Calculated properties

rigid-ion Morse (force field) predicts that Mg₃ZnSi₂O₈ [Cm] (remark: without LO-TO splitting) has a highest zone-center phonon of 881 cm-1.
SevenNet-0 (machine-learned potential) predicts that B₅N₂As₃ [R3m] (remark: doubtful: it relaxed to a cell whose proportions differ from the given one's by over 8%; without LO-TO splitting) has a highest zone-center phonon of 1076 cm-1.
MACE-MPA-0 (machine-learned potential) predicts that Ba₂SrS₃ [Immm] (remark: without LO-TO splitting) has a highest zone-center phonon of 200 cm-1.
HSE06 hybrid DFT predicts that Be₂HgZnTe₄ [Cm] (remark: without LO-TO splitting) has a highest zone-center phonon of 466 cm-1.